First-principles data

formula; symmetry; theory; result
Hf-Cr-Zn compound Hf4CrZn3; P4/mmm; r2SCAN + SOC; "MAE/V -1.69 MJ/m³; E_MCA -1.5 meV per magnetic atom; magnetic polarization J (spin only) 0.11 T"
Mn3Rh3Pt2; Cmmm; r2SCAN + SOC; "MAE/V 5.20 MJ/m³; E_MCA 1.2 meV per magnetic atom"